PET-OMAD-S (machine-learned potential) gives AlBNAs in No. 160 a formation energy per atom of -0.61 eV atom⁻¹.
PET-MAD-S 1.6 (machine-learned potential) gives A15 Zr3Sn a formation energy per atom of -0.43 eV atom⁻¹.
TPSS gives PtGeO2 in No. 166 (remark: doubtful: it includes the strain energy of another functional's geometry) a formation energy per atom of -0.66 eV atom⁻¹.
revPBE gives MoSiC2 in No. 115 (remark: doubtful: it includes the strain energy of another functional's geometry) a formation energy per atom of 0.39 eV atom⁻¹.